compound & space group & case & method & remark & result \\
\hline
Y$_{2}$NiAg & Amm2, no. 38 & - & DFT-PBEsol & - & v$_{t}$ (polycrystal) 1.919 km/s; elastic Debye temperature θ$_{D}$ 231.1 K \\
InGaBP$_{3}$ & P3m1, no. 156 & -3% uniaxial strain along [0001] & WC & doubtful: the gap is so narrow that the bands may be crossed or inverted & calculated smallest direct gap 0.139 eV \\